DFT results

| Formula | Symmetry | System | Method | Remark | Result |
|---|---|---|---|---|---|
| Zr-O bond scission in Zr(OSiH₃)₂(OH)-OSiH₃ (Zr silicate cluster model) by aqueous HF in the presence of H₃O⁺ | - | 3 further explicit waters, etchant at 1 mol/L, its parts already together, a path on which the metal first binds the new group | r2SCAN-D4/SMD//B3LYP-D4 | this method missed its lab check; the change with temperature is unreliable; the metal has fewer neighbors than in many solids, so may react far more easily than its film; the metal may hold too few waters; ωB97M-V's barriers on metals are below measured ones; forms with a further bridge, which can be much lower, were left out | log10 of the per-bond transition state theory rate in s⁻¹ at 80 °C with 1 M preformed etchant complex 7.7 |
| (111)-oriented aluminum with 3.6 × 10¹⁴ fluorine atoms/cm² added to its bare surface | - | recoil ejection of F from the surface, kick along the outward normal to the F atom, which has 1 F-Al bond to the surface and is outermost, 0.83 nm² cell at 0 K | PBEsol on r2SCAN geometries | the same calculation in r2SCAN missed its lab check on differences between elements' cohesive energies | unrelaxed removal energy of neutral F (all atoms fixed) 6.73 eV |
| BaZrO₃ (perovskite, 8 f.u.) with 1 Ga-for-Zr and 1 Ta-for-Zr substitutions | - | lowest arrangement found, stress-free, space group P4/m | r2SCAN+rVV10 | not checked against measurements; its symmetry isn't settled | effective CN of Zr atoms 6; maximum atomic displacement of Zr relative to its ideal position 0.00 angstrom; average distance from Ta to its bonded neighbors 2.000 angstrom; shortest bond distance involving tantalum 1.993 angstrom; effective CN of Ta atoms 6; maximum atomic displacement of Ta relative to its ideal position 0.00 angstrom |
| amorphous InZnO_x (In/Zn = 1/3) | - | Zn atom (bonded to 4 O; 3.42 Å from the defect) at an O vacancy (charge 0; the missing O was bonded to 1 In and 3 Zn; nearest metals Zn at 1.8 Å, Zn at 1.9 Å, In at 2.2 Å, Zn at 2.8 Å and Zn at 3.4 Å) | LAK on r2SCAN geometries | such values missed their lab check; a learned potential made the glass | ⁶⁷Zn NMR quadrupolar coupling parameter C_Q 16.3 MHz |
| m-ZrO₂ | - | La incorporated on the Zr sublattice next to La incorporated on the Zr sublattice (La(Zr)–La(Zr)), charge -1, spin 1/2, about C1 symmetry, nucleus: O with 3 Zr at 2.06 to 2.15 Å, 2.56 Å from the atom with the most spin | DFT-HSE06 | this charge is never the stable one | ¹⁷O isotropic hyperfine coupling constant -14.1 MHz; axial component of the ¹⁷O hyperfine tensor, (A∥ − A_iso)/2 -11.3 MHz; integrated spin magnetization in the atom's Voronoi volume 0.065 electrons; s-orbital spin population in the atom's PAW sphere 0.002 electrons; Np↑ − Np↓ in the atom's PAW sphere 0.058 electrons |
| near-interface O vacancy with both H and F added, for a-HfO₂ on a-InGaZnO₄ | - | 0.0 Å into the amorphous HfO2 from interface 1 | DFT-r2SCAN | one site in one model; includes a wider rearrangement of the stack; not checked against measurements | ΔEb (positive if bound) vs. free H and F atoms, charge 0 in both initial and final states 6.77 eV |
| reaction Si2H6* → 2 SiH3* on Ni/Si-terminated NiSi(111) precovered with 0.6 iPr-dad per nm² | - | 1.54 nm² cell, iPr-dad: 1,4-diisopropyl-1,4-diazabutadiene | harmonic transition-state theory on optB88-vdW//rev-vdW-DF2 | the same calculation in rev-vdW-DF2 missed its lab check on clean surfaces' barriers | common logarithm of the rate constant of the back reaction in s⁻¹ per site, at 300 °C and unit coverages -7.0; log10 of the reactive sticking probability at 300 °C, assuming no blocking by the layer -5.2 |
| Si-rich hydrogenated amorphous silicon nitride (a-SiN:H, 13 at.% H, Si₅₂N₅₆H₁₆ supercell) | - | reaction Si-H + HBr → Si-Br + H2 of one molecule with one Si-H bond, at one 1.5 Å bond picked for a low transition state and for a low product, with the attacked Si bonded to 1 H, 2 N and 1 Si, and the leaving H to 1 Si | r2SCAN+rVV10 | this method missed its lab check on reaction energies; the glass is a bond-switching model | Gibbs energy of reaction ΔrG (25 °C, by-product as a free gas, all partial pressures 1 bar) -1.34 eV; Gibbs energy of reaction ΔrG (400 °C, by-product as a free gas, all partial pressures 1 bar) -1.27 eV; Gibbs energy of reaction ΔrG (900 °C, by-product as a free gas, all partial pressures 1 bar) -1.21 eV |
| an extra La atom in amorphous Si4O5N2 | - | charge +1, Fermi level at mid-gap, mean over cells' lowest sites | PBEsol on r2SCAN geometries | not checked against measurements; a learned potential made the glass | formation energy in the La-rich limit (bulk La reference) -2.46 eV; solution energy relative to a free La atom -7.21 eV |
| non-polar orthorhombic (Pbcn) HfO2 with Y on 6.25% of the cation sites and Ta on 6.25% of the cation sites | - | clamped to the polar phase's (001) plane at -2% biaxial strain, in its own lowest orientation, one quasi-random Hf28Y2Ta2O64 cell | DFT-PBEsol | not checked against measurements | shortest edge length of the pseudo-cubic unit cell 4.929 angstrom; median of the three pseudocubic lattice parameters 5.130 angstrom; longest pseudocubic axis 5.738 angstrom |
| Rh | Fm-3m | free-standing 3.95 nm thick (111) film, 18 atomic layers, 300 K, current along [10-1] | DFT-r2SCAN | not checked against measurements; magnetic here, unlike the bulk, perhaps spuriously; functionals differ widely on its moments | ballistic conductance per unit width at E − EF = -0.2 eV 96.9 G₀/nm; ballistic conductance per unit width at E − EF = -0.1 eV 94.8 G₀/nm; ballistic conductance per unit width at E − EF = +0.1 eV 94.1 G₀/nm; ballistic conductance per unit width at E − EF = +0.2 eV 94.8 G₀/nm |
| amorphous La2Si2O7 | - | reaction Si-O + NH3 → Si-NH2 + H-O of one molecule with one Si-O bond, lowest found in a search over such bonds | rev-vdW-DF2 on r2SCAN+rVV10 geometries | barely checked against measurements; a learned potential made the glass; probably about 0.2 eV too low, to judge by coupled cluster on molecules; the search is unsure in glasses with a metal; includes a lasting rearrangement of the glass | barrier height ΔE‡ relative to the infinitely separated molecule and glass 0.50 eV |
| AlN | No. 186 | cleavage through a sheet of interstitial Fe in the (10-10) plane, wurtzite structure, 1.62 Fe per nm² or 1 per 4 primitive cells of the plane, neutral cell, cut between atomic planes 1.79 Å apart, with Al and N outermost on both sides | PBEsol on rescaled r2SCAN geometries | not checked against measurements | rigid ΔW_sep per Fe atom (doped minus pure crystal) -2.36 eV; critical stress σc for rigid cleavage, estimated at the r²SCAN peak-stress opening 35.9 GPa; relative change in peak traction compared with the pure crystal, estimated at the r2SCAN peak opening -14.7 % |
| C | No. 227 | interstitial C at the Lomer edge dislocation, Burgers vector 1/2⟨110⟩, line along ⟨110⟩, glide plane (001), core structure: 5/7 ring, one defect per 10.1 Å of line | DFT-r2SCAN | not checked against measurements; the crystal between the cell's cores is strongly sheared | charge transition level ε(+1/0) at the dislocation core, relative to the bulk VBM 0.22 eV; charge transition level ε(0/-1) at the dislocation core, relative to the bulk VBM 2.46 eV; charge transition level ε(-1/-2) at the dislocation core, relative to the bulk VBM 3.28 eV; (+1/0) transition level above the bulk valence band maximum for the defect in bulk material 0.61 eV; (0/-1) transition level above the bulk valence band maximum for the defect in bulk material 3.69 eV |
| AuAl₂ | No. 225 | Cu incorporated on the Al sublattice (Cu(Al)) | DFT-r2SCAN | not checked against measurements | dissolution energy of Cu with elemental bulk Cu and Al as reference states 1.10 eV |
| VN | Fm-3m | in shear on (110) along [1-10], other stresses relaxed | RPBE | the same calculation in r2SCAN missed its lab check; in r2SCAN the structure is unstable, or nearly so, even before it's strained; earlier instabilities weren't tested | ideal shear strength (first maximum of the true stress) 24.0 GPa |